First-principles data

formula	symmetry	method	remark	mixing energy relative to SnO2 and ZrO2 in the P42/nmc structure [meV per atom]
O4 Sn1 Zr1	I4_1/a	rigid-ion Morse (force field)	doubtful: the cell and its end members may not have kept one structure	11.34